amorphous InGaZnO4 of low density (5.53 g/cm³), In atom (bonded to 5 O; 3.66 Å from the defect) at an O vacancy holding two H (charge 0; as two H on metals; the missing O was bonded to 2 In and 2 Zn; nearest metals In at 2.0 Å, Zn at 2.2 Å, In at 2.3 Å, Zn at 2.5 Å and Zn at 3.5 Å) by LAK on r²SCAN geometries (remark: such values missed their lab check, which had only other elements; a learned potential made the glass) -> quadrupole coupling constant C_Q of ¹¹⁵In 227 MHz
a-InZnO (In:Zn = 1:1), In atom (bonded to 6 O; 3.95 Å from the defect) at an O vacancy (charge 0; the missing O was bonded to 1 In and 3 Zn; nearest metals In at 1.5 Å, Zn at 1.7 Å, Zn at 2.4 Å, Zn at 2.4 Å and In at 3.4 Å) by HSE06 on r²SCAN geometries (remark: such values missed their lab check, which had only other elements; a learned potential made the glass) -> quadrupole coupling constant C_Q of ¹¹⁵In 116 MHz
amorphous In-Ga-Zn oxide (In:Ga:Zn = 4:2:3), In atom (bonded to 5 O; 3.70 Å from the defect) at interstitial H (charge -1; as a hydroxyl; nearest metals Ga at 2.3 Å, Zn at 2.5 Å, Zn at 2.5 Å, Zn at 2.5 Å and Ga at 2.6 Å) by DFT-r2SCAN (remark: such values missed their lab check, which had only other elements; a learned potential made the glass; it may ionize in a larger cell; metals trap two of the electrons, and in HSE06 such forms are almost never as stable as charge +1) -> quadrupole coupling constant C_Q of ¹¹⁵In -232 MHz, electric-field-gradient (EFG) asymmetry η 0.26